Computed values

- MoBr4 [C2/m], Cl substituting for Br (site 1 of 3), 1 in 24: hybrid DFT (HSE06) theoretical largest gap near EF 0.640 eV, theoretical gap between the highest occupied and lowest unoccupied levels 0.640 eV, M_tot per cell 6 μB, largest atomic spin magnetic moment 1.117 μB
- Sn4Au2Sr3 [#12]: DFT (PBEsol) heat of formation -0.68 eV/atom
- ScAcTeO6 [#149], (11-20) surface plane, 8.0 Å thick layer: hybrid DFT (HSE06) ionisation energy 7.59 eV
- InMnCsCl6 [#149], (11-20) surface plane, 9.8 Å thick layer: PBEsol+DMFT largest lasting magnetic moment of any d shell in the paramagnetic regime 4.875 μB, largest instantaneous d-shell moment m_inst 4.888 μB
- CuScSeS [#8]: RS-DDH theoretical energy gap 1.60 eV
- RbBeCl3 [Cmc21]: HSE12s theoretical energy gap 6.71 eV
- Ru5TaTi4 [#123], (101) surface plane, 12.0 Å thick layer: DFT (r2SCAN) (remark: doubtful) electronic density of states near the Fermi level (within about 0.2 eV) 0.540 states/eV per atom
- Y4SiAsS2 [P2/m], Ge substituting for Si, 1 in 4: DFT (LDA) (remark: doubtful) electronic density of states near the Fermi level (within about 0.4 eV) 0.237 states/eV per atom